DFT results

When niobium indium carbide MAX phase (biaxial ε∥ = +0.75%, (11-20) plane) is calculated with r²SCAN, the average DOS within approximately ±0.2 eV of the Fermi level is 0.442 states/eV per atom, the strain energy is 1.784 meV per atom and the average in-plane stress (tensile positive) is 2.524 GPa.
We ran SCAN on FeCo3 [P4/mmm] and found that its calculated band-gap energy is 0.00 eV.
When cubic KNbF3 [Pm-3m] (pressure: 12 GPa) is calculated with GGA-PBEsol, the volume is 14.1 Å³ per atom.
When monoclinic SnSi4CGe4 [Cm] (biaxial ε∥ = +0.8%, (001) plane) is calculated with GGA-PBEsol, the average DOS within approximately ±0.2 eV of the Fermi level is 0.081 states/eV per atom, the strain energy is 1.254 meV per atom and the average in-plane stress (tensile positive) is 1.315 GPa.